Calculated properties

A neutral V_{Te} center in In2TeS4 [No. 87] (28-atom supercell) was studied in LDA (remark: doubtful: the moment doesn't fit the electron count, so bands are partly filled on this k-mesh), where its net spin moment of the cell equals 1.351 μB and its largest spin moment on one atom equals 0.147 μB.
Within PBEsol, a neutral H interstitial in CsRbAuP [P21/m] (32-atom cell) (remark: doubtful) is found to have a net spin moment of the cell of 0.499 μB and a largest spin moment on one atom of 0.017 μB.